[r²SCAN+rVV10 shifted to the HSE06 gap] C14H11F6N2OP (space group P-1, no. 2): refractive index n at 42° from [010] (λ = 589 nm) = 1.48, refractive index (589 nm, 38° from c) = 1.90, refractive index at 589 nm nearly normal to the bc plane = 2.36
[r²SCAN shifted to the HSE06 gap] KMgVO4 (space group R-3, no. 148): real part of the refractive index at 589 nm with the electric field perpendicular to c = 1.79, index of refraction for c-polarized light (589 nm) = 1.83
[r²SCAN+U shifted to the HSE06 gap] chrysoberyl-type BeCr2O4: refractive index for 589 nm light polarised parallel to the a-axis = 2.11, real part of the refractive index for E ∥ b at 589 nm = 2.13, index of refraction for c-polarized light (589 nm) = 2.09
[r²SCAN+rVV10 shifted to the HSE06 gap] CuC4N10H10Br2 (space group P-1, no. 2): n (λ = 589 nm, E at 46° to a) = 1.67, refractive index n at 50° from [010] (λ = 589 nm) = 1.85, refractive index (589 nm, 38° from c) = 1.90